Calculated properties

gas-phase dissociation Sn(OtBu)3 → Sn(OtBu)2 + OtBu
functional: B2GP-PLYP-D3(BJ)//ωB97X-D3(BJ)
remark: not checked against measurements
BDE(0 K): 1.47 eV

the gas-phase dissociation WSF2 → WF2 + S
functional: r2SCAN-D4//ωB97X-D3(BJ)
remark: not checked against measurements; a ground state's spin is unsure
BDE(0 K): 5.87 eV

the gas-phase dissociation CF3Br → CF2Br + F
functional: B2GP-PLYP-D3(BJ)//ωB97X-D3(BJ)
remark: not checked against measurements
BDE(0 K): 5.08 eV

gas-phase dissociation MoCl5(SMe2) → MoCl4(SMe2) + Cl
functional: r2SCAN-D4//ωB97X-D3(BJ)
remark: not checked against measurements
BDE(0 K): 2.00 eV

bond breaking in a free HCl molecule to give neutral Cl and H atoms
functional: r2SCAN-D4//ωB97X-D3(BJ)
remark: not checked against measurements
BDE(0 K): 4.35 eV

the gas-phase dissociation Ta(NtBu)(OH) → Ta(NtBu) + OH
functional: ωB97M-V//ωB97X-D3(BJ)
remark: not checked against measurements; spin-contaminated
BDE(0 K): 5.12 eV

the gas-phase dissociation ReMe4 → ReMe3 + CH3
functional: B2GP-PLYP-D3(BJ)//ωB97X-D3(BJ)
remark: not checked against measurements
BDE(0 K): 2.71 eV

(CF$_{3}$)$_{2}$CHOH → CF$_{3}$CH(CF$_{2}$)OH + F (gas phase), parent molecule: hexafluoroisopropanol
functional: CCSD(T)//ωB97X-D3(BJ)
remark: not checked against measurements
BDE(0 K): 5.35 eV

the gas-phase dissociation Ta(SiH3)Cl4 → Ta(SiH3)Cl3 + Cl
functional: PBE0-D3(BJ)//ωB97X-D3(BJ)
remark: not checked against measurements
BDE(0 K): 3.88 eV

the gas-phase dissociation SiMe2(nBu) → SiMe(nBu) + CH3
functional: ωB97M-V//ωB97X-D3(BJ)
remark: not checked against measurements
BDE(0 K): 2.60 eV

splitting of a free AlCl2(NH2) molecule into neutral AlCl(NH2) and Cl fragments
functional: r2SCAN-D4//ωB97X-D3(BJ)
remark: not checked against measurements
BDE(0 K): 5.01 eV

CrOCl → CrO + Cl (gas phase)
functional: CCSD(T)//ωB97X-D3(BJ)
remark: not checked against measurements; some of this molecule's thresholds have a large triples correction
BDE(0 K): 4.50 eV

the gas-phase dissociation FeH2(CO) → FeH(CO) + H
functional: CCSD(T)//ωB97X-D3(BJ)
remark: not checked against measurements; a ground state's spin is unsure
BDE(0 K): 1.87 eV

loss of CO from Ni(C$_{2}$H$_{4}$)(CO)$_{3}$ to give Ni(C$_{2}$H$_{4}$)(CO)$_{2}$ in the gas phase
functional: ωB97M-V//ωB97X-D3(BJ)
remark: not checked against measurements
BDE(0 K): 0.55 eV

gas-phase dissociation SnCl3(OMe) → SnCl3 + OCH3
functional: ωB97M-V//ωB97X-D3(BJ)
remark: not checked against measurements
BDE(0 K): 3.01 eV

gas-phase dissociation ZnMe(SiMe3) → Zn(SiMe3) + CH3
functional: ωB97M-V//ωB97X-D3(BJ)
remark: not checked against measurements
BDE(0 K): 3.01 eV